DFT results

compound & space group & method & result \\
\hline
LiGd2MoO6 & C2/m & r2SCAN+U shifted to the HSE06 gap & real part of the refractive index for E ∥ b at 589 nm 2.31; principal index of refraction at λ = 589 nm with vibration direction 10° from c 2.31; refractive index at 589 nm for light polarized at 24° to a 2.41 \\
C$_{11}$H$_{17}$NO & No. 5 & r2SCAN+rVV10 shifted to the HSE06 gap & refractive index at 589 nm for light polarized at 47° to a 1.58; real part of the refractive index for E ∥ b at 589 nm 1.71; principal index of refraction at λ = 589 nm with vibration direction 25° from c 1.76 \\
Li$_2$PtTeO$_6$ & No. 34 & r2SCAN shifted to the HSE06 gap & a-axis refractive index at 589 nm 2.09; real part of the refractive index for E ∥ b at 589 nm 2.30; RI at 589 nm (along c) 2.23 \\
NaBaAsO4 & P3m1 & r2SCAN shifted to the HSE06 gap & ordinary index n$_o$ at 589 nm (E ⊥ c) 1.72; RI at 589 nm (along c) 1.76 \\